1. monoclinic InNbO$_{4}$ in C2/m, monoclinic, Lu incorporated on the In sublattice, substitution level 1/6: GGA-PBEsol substitution energy -5.06 eV
2. orthorhombic TaNi$_{5}$ in Cmmm, orthorhombic, Hf incorporated on the Ta sublattice, substitution level 1/6: PET-OMAD-S (machine-learned potential) substitution energy -0.28 eV
3. SrCu2GeSe4 in Ama2, Ga substituting for Ge, 1 in 4: optB88-vdW (remark: doubtful: it includes the strain energy of another functional's geometry) substitution energy -0.68 eV
4. hcp Ag in P6$_{3}$/mmc, hexagonal, substitutional Ta, substitution level 1/36: HSE (remark: doubtful: it includes the strain energy of another functional's geometry) substitution energy 2.59 eV